DFT results

La$_3$IrPd (C2/m) was studied in r²SCAN, where its Pd 4d PDOS per atom integrated over occupied states equals 9.2 and its occupied Pd 4d band center relative to the Fermi level equals -3.63 eV.
Within r²SCAN+rVV10, FrCuPuS$_3$ (Cmcm) is found to have a VBM-referenced center of mass of the occupied S 3p partial DOS of -2.80 eV.
Within r²SCAN+rVV10, Rb$_4$Zr$_6$BCl$_{18}$ (C2/m) is found to have a hole eff. mass (7° from c) of 5.0 m₀ and a hole effective mass at 7 degrees from the direction perpendicular to the bc plane of 12 m₀.
Within r²SCAN, Ba3OsN3 (P63/m) is found to have an absolute value of the spin moment μ$_S$ at the Os site (SOC included) of 0.49 μB and an absolute value of the spin moment μ$_S$ at the N site (SOC included) of 0.16 μB.
Within r²SCAN+rVV10, C$_{10}$H$_{10}$F$_2$O$_6$ (P$\bar{1}$) is found to have an electron effective mass m* of 14.00 m₀.
PrRh₂Si₂ (I4/mmm) was studied in r²SCAN, where its average volume per atom equals 17.2 Å³/atom.
Within r²SCAN, Rb$_2$LaPuO$_6$ (Fm$\bar{3}$m) is found to have an electron effective mass m* of 18.00 m₀.
Ca$_2$Cu$_2$ZrS$_5$ (C2/m) was studied in r²SCAN, where its shear modulus G equals 32.2 GPa, its elastic modulus equals 82.5 GPa, its Poisson ratio equals 0.28, its density ρ equals 3.93 g cm⁻³, its bulk modulus equals 60.3 GPa and its universal anisotropy factor A$_U$ equals 1.1.